When MoFe$_{7}$ intermetallic [P$\bar{6}$m2] is calculated with DFT-PBEsol, the lowest ω$_{opt}$(Γ) (< 0 if imaginary) is 147.9 1/cm. We ran DFT-PBEsol on Cs3AlF6 [I4/m] and found that its lowest ω$_{opt}$(Γ) (< 0 if imaginary) is 28.13 1/cm, its orientationally averaged electronic relative permittivity ε$_{r}$,∞ is 2.334, its long-wavelength refractive index n$_{∞}$ averaged over polarisation directions is 1.528 and its optical birefringence (extraordinary minus ordinary) is 0.007. When TiFe2Al [P4/mmm] (-1.5% biaxial strain in the (100) plane) is calculated with PET-OMat-S (machine-learned potential), the lowest ω$_{opt}$(Γ) (< 0 if imaginary) is 197.1 1/cm. When neptunium nitride [P6$_{3}$mc] is calculated with PET-OMat-S (machine-learned potential), the lowest ω$_{opt}$(Γ) (< 0 if imaginary) is 71.27 1/cm. When Cu6NAsBi2 [Fm-3m] is calculated with MACE-MPA-0 (machine-learned potential), the lowest ω$_{opt}$(Γ) (< 0 if imaginary) is -26.24 1/cm. We ran MACE-MPA-0 (machine-learned potential) on strontium nickel arsenide (Sr$_{4}$Ni$_{3}$As) [Pmm2] and found that its lowest ω$_{opt}$(Γ) (< 0 if imaginary) is 43.98 1/cm. When Ti$_{6}$Ge$_{2}$Pt [P$\bar{6}$2m] is calculated with DFT-PBEsol, the lowest ω$_{opt}$(Γ) (< 0 if imaginary) is 108.8 1/cm. We ran optPBE-vdW on Sc$_{2}$MgGeO$_{6}$ [P$\bar{6}$m2] and found that its lowest ω$_{opt}$(Γ) (< 0 if imaginary) is 12.70 1/cm.